Formula	Symmetry	System	Theory	Result
BaCaSi	P4/nmm, no. 129	-	DFT-r2SCAN	density 3.37 g/cm³; cohesive energy 3.47 eV/atom
Y2Ti2Si3	Cmcm	-	DFT-r2SCAN	density 4.35 g/cm³; energy above competing phases 105 meV/atom; cohesive energy 5.25 eV/atom; states at Fermi level 0.37 per eV per atom
Cs₂PtGe₃	P6₃/mcm, no. 193	non-spin-polarized	DFT-r2SCAN	density 5.63 g/cm³; cohesive energy 3.41 eV/atom
Li₂CoSn₅	I4̄2d, no. 122	-	DFT-r2SCAN	density 5.60 g/cm³; energy above competing phases 171 meV/atom; cohesive energy 3.02 eV/atom; states at Fermi level 0.13 per eV per atom
Ba₄O₃	R3̄m, no. 166	-	DFT-r2SCAN	density 5.40 g/cm³; cohesive energy 4.70 eV/atom; states at Fermi level 0.402 per eV per atom
Sc₂AlN₃	Pnma, no. 62	-	DFT-r2SCAN	density 3.29 g/cm³; energy above competing phases 398 meV/atom; cohesive energy 5.93 eV/atom
hafnyl nitrate (HfO(NO₃)₂)	C2/c, no. 15	-	r2SCAN+rVV10	density 3.92 g/cm³; energy above competing phases 76 meV/atom; cohesive energy 4.88 eV/atom
CaTiSe₂	P2₁/m, no. 11	-	DFT-r2SCAN	density 4.53 g/cm³; energy above competing phases 73 meV/atom; cohesive energy 4.69 eV/atom; states at Fermi level 0.02 per eV per atom
MgSiTeO₅	C2/c, no. 15	-	r2SCAN+rVV10	density 4.19 g/cm³; cohesive energy 5.29 eV/atom
Ge₃MoSe₆	P1̄, no. 2	-	r2SCAN+rVV10	density 5.23 g/cm³; energy above competing phases 22 meV/atom; cohesive energy 3.83 eV/atom
La₂AlO₄	P2₁/c, no. 14	-	DFT-r2SCAN	density 5.29 g/cm³; energy above competing phases 56 meV/atom; cohesive energy 6.70 eV/atom
Fe7CoRh6	P4/mmm	-	DFT-r2SCAN	density 9.64 g/cm³; energy above competing phases 6 meV/atom; cohesive energy 5.23 eV/atom; states at Fermi level 0.79 per eV per atom
Zn₃FeO₄	Cmcm, no. 63	-	r2SCAN+U	density 5.42 g/cm³; energy above competing phases 212 meV/atom
Sn2WO4	Pbam	-	r2SCAN+rVV10	density 7.56 g/cm³; energy above competing phases 84 meV/atom; cohesive energy 5.51 eV/atom
Mg₂ZnTe₃	Cmc2₁, no. 36	-	DFT-r2SCAN	density 4.29 g/cm³; energy above competing phases 12 meV/atom; cohesive energy 2.84 eV/atom
SrSc₃As₃	P4/mmm, no. 123	-	DFT-r2SCAN	density 4.25 g/cm³; energy above competing phases 56 meV/atom; cohesive energy 4.57 eV/atom; states at Fermi level 0.16 per eV per atom
TaVGe2	P21/m	-	DFT-r2SCAN	density 9.94 g/cm³; energy above competing phases 247 meV/atom; cohesive energy 5.20 eV/atom; states at Fermi level 0.55 per eV per atom
bismuth zinc titanate (Bi₂ZnTiO₆)	P2, no. 3	-	r2SCAN+D4	density 5.51 g/cm³; energy above competing phases 220 meV/atom
Ba₂PdMoTe₄	P2₁/m, no. 11	-	DFT-r2SCAN	density 6.05 g/cm³; energy above competing phases 123 meV/atom; cohesive energy 3.97 eV/atom; states at Fermi level 0.17 per eV per atom
K₆Ag₆BrF₂₃	Fmm2, no. 42	-	DFT-r2SCAN	density 3.74 g/cm³; energy above competing phases 37 meV/atom; cohesive energy 3.06 eV/atom
carbon suboxide (C₃O₂)	I4̄m2, no. 119	non-spin-polarized	r2SCAN+rVV10	density 3.24 g/cm³; cohesive energy 6.03 eV/atom
MnNb₂N₃	Pca2₁, no. 29	-	DFT-r2SCAN	density 7.08 g/cm³; energy above competing phases 71 meV/atom; cohesive energy 6.10 eV/atom; states at Fermi level 0.33 per eV per atom
Mg₂WFe	P4/nmm, no. 129	-	DFT-r2SCAN	density 6.57 g/cm³; energy above competing phases 48 meV/atom; cohesive energy 3.97 eV/atom; states at Fermi level 0.51 per eV per atom
Ta₅B₃	I4/mcm, no. 140	-	DFT-r2SCAN	density 14.76 g/cm³; energy above competing phases 96 meV/atom; cohesive energy 7.89 eV/atom; states at Fermi level 0.36 per eV per atom